Computed values

Calculations on a single F-for-O substitution in an amorphous oxide with cation composition In:Ga:Zn = 4:1:1 (O site with d(O–Zn) = 2.02 Å and d(O–In) = 2.16, 2.16, 2.39 Å in the defect-free cell) with DD-PBE0 (remark: a learned potential made the glass; not checked against measurements; one site in one model) yield a charge-state transition level (+/-) under the CBM of -0.50 eV.